Computed values

Within r²SCAN, SrCu3SbO5 (P21, no. 4) is found to have an E_f of -1.4 eV atom⁻¹.
Within r2SCAN+rVV10, LiSbBr4 (P2/m, no. 10) is found to have an E_f of -1.0 eV atom⁻¹.
Li4V3Mo5N12 (lithium vanadium molybdenum nitride) (P321, no. 150) was studied in r²SCAN, where its E_f equals -0.9 eV atom⁻¹.
MgZnBeO3 (Pmn21) was studied in r²SCAN, where its E_f equals -2.4 eV atom⁻¹.